{"formula": "Zr3NbMo2N6", "sg": "Cm", "xc": "PBEsol", "electronic density of states near the Fermi level (within about 0.4 eV) [states/eV per atom]": 0.319}
{"formula": "Sc4AlGaN6", "sg": "C2/m", "case": "(010) surface, 13.8 Å film", "xc": "r2SCAN0", "computed direct band gap [eV]": 2.615}
{"formula": "calcite-type AlBO3", "sg": "R-3c", "case": "Hg substituting for Al, 1 in 8", "xc": "r2SCAN", "remark": "doubtful: it includes the strain energy of another functional's geometry", "energy of substitution [eV]": 10.12}
{"formula": "tetragonal InN₃ScY", "sg": "I4mm", "case": "neutral Va_{Sc}, 30 atoms/cell", "xc": "AM05", "remark": "doubtful: the moment doesn't fit the electron count, so bands are partly filled on this k-mesh", "cell spin magnetic moment [μ_B]": 2.423, "maximum local spin moment [μ_B]": 0.205}
{"formula": "orthorhombic PtSi", "sg": "Pnma", "case": "(001) surface, 11.8 Å film", "xc": "BLYP", "electron work function [eV]": 4.28, "lab value": "PtSi (Pnma): work function 5.4 eV (approximate mid-value of reported values)"}
{"formula": "SnSiSe4", "case": "sheet", "xc": "PBE", "a [Å]": 3.671, "lattice parameter b [Å]": 6.451, "⟨dNN⟩ [Å]": 2.546, "vertical distance between the top and bottom atoms [Å]": 3.085, "average distance between Si and its 6 nearest neighbours [Å]": 2.526}
{"formula": "trigonal ordered Mg₀.₅Cd₀.₅S", "sg": "P3m1", "case": "neutral Va_{S} (next to 1 Cd and 3 Mg), 36 atoms/cell", "xc": "LDA", "average outward movement of the atoms coordinating the defect site [Å]": -0.250, "largest displacement of a host atom [Å]": 0.817}
{"formula": "monoclinic GeN₄Si₂", "sg": "Pm", "xc": "PBEsol", "a [Å]": 7.782, "lattice parameter b [Å]": 2.978, "unit-cell parameter c [Å]": 7.798, "density [g cm⁻³]": 3.912, "⟨dNN⟩ [Å]": 1.761, "cell angle beta (conventional cell) [degrees]": 119.8}
{"formula": "Si5GeN8", "sg": "Pm", "case": "C substituting for N (site 3 of 8), 1 in 16", "xc": "PBE", "cell spin magnetic moment [μ_B]": 1, "maximum local spin moment [μ_B]": 0.391}
{"formula": "Be2YNbSi2", "sg": "P-3m1", "case": "(11-20) surface, 7.5 Å film", "xc": "r2SCAN", "electronic density of states near the Fermi level (within about 0.2 eV) [states/eV per atom]": 0.483}
{"formula": "orthorhombic Na₂Se₅Si₂", "sg": "Cmcm", "case": "neutral Hᵢ, vs. pure elements, 36 atoms/cell", "xc": "PET-OMat-S (machine-learned potential)", "defect formation energy [eV]": 1.03}
{"formula": "monoclinic ordered Ga₁.₅Al₁.₅As₁.₅Sb₀.₅Bi", "sg": "Cm", "case": "(010) slab, slab thickness = 19.2 Å", "xc": "PBE", "conduction band minimum below the vacuum level [eV]": 3.98}
{"formula": "monoclinic ordered Sn₀.₅Si₀.₅O₂", "sg": "P2₁", "case": "N_{O} (site 1 of 4), 1 in every 16 substituted", "xc": "BLYP", "remark": "doubtful: it includes the strain energy of another functional's geometry", "energy of substitution [eV]": 4.26}
{"formula": "SiSn", "sg": "F-43m", "case": "(110) surface, 4.3 Å film, hydrogen-capped", "xc": "LDA", "remark": "doubtful: the pseudopotential, basis or grid may have caused an error", "γ (relative to bulk and molecular H₂) [J/m2]": 0.125}
{"formula": "zinc-blende cadmium sulfide", "xc": "PBEsol", "speed of sound (longitudinal, polycrystalline) [km/s]": 4.195, "transverse acoustic velocity vT in polycrystalline form [km/s]": 1.896, "Debye temperature from elastic wave velocities [K]": 218.3, "lab value": "CdS (P63mc): Debye temperature 215 K (from elastic constants, low-temperature limit, T = 0); CdS (hexagonal, class 6mm, P63mc): transverse speed of sound 1800 m/s (piezoelectrically stiffened shear mode v4D); CdS (hexagonal, point group 6mm, P63mc): longitudinal speed of sound 4500 m/s (single crystal, extensional mode)"}
{"formula": "orthorhombic ordered In₀.₅Al₀.₅Bi", "sg": "Amm2", "xc": "PBEsol", "volume per atom [Å3/atom]": 27.2}
{"formula": "trigonal AsGa₃Sb₂", "sg": "P3m1", "case": "neutral Sb_{As}, 24 atoms/cell", "xc": "PBEsol", "remark": "doubtful", "electronic density of states near the Fermi level (within about 0.4 eV) [states/eV per atom]": 0.044}
{"formula": "Ge4STe3", "sg": "Pm", "case": "neutral Ge vacancy (site 3 of 4), 32-atom cell", "xc": "r2SCAN", "average outward movement of the atoms coordinating the defect site [Å]": 0.019, "largest displacement of a host atom [Å]": 0.365}
{"formula": "orthorhombic ordered W₀.₅Mo₀.₅", "sg": "Cmmm", "case": "(010) slab, slab thickness = 4.5 Å", "xc": "PBE", "surface energy γ [J/m2]": 2.89}
{"formula": "orthorhombic SiSe2", "sg": "Ibam", "case": "neutral Si vacancy, under +1.5% of biaxial strain in the (100) plane, 36-atom cell, Se-rich", "xc": "LDA", "remark": "doubtful: it includes the strain energy of another functional's geometry", "defect formation energy [eV]": 2.60}
{"formula": "monoclinic Pb₃S₅Sn₂", "sg": "C2/m", "case": "(010) slab, slab thickness = 8.8 Å", "xc": "PBEsol", "ionization energy [eV]": 4.10}
{"formula": "monoclinic Cu₂InO₄Sc", "sg": "C2/m", "case": "(010) slab, slab thickness = 8.1 Å", "xc": "PBEsol", "surface energy γ [J/m2]": 1.03}
{"formula": "Mg4ZnO5", "sg": "R-3m", "case": "Li substituting for Zn, 1 in 4", "xc": "PBEsol", "a [Å]": 2.978, "unit-cell parameter c [Å]": 36.47, "average distance from the dopant site to its 6 nearest neighbors [Å]": 2.140, "relative change in volume per atom [%]": -0.854}
{"formula": "trigonal AsBrCu₂", "sg": "P3m1", "case": "(11-20) slab, slab thickness = 5.3 Å", "xc": "PBEsol", "surface energy γ [J/m2]": 0.07}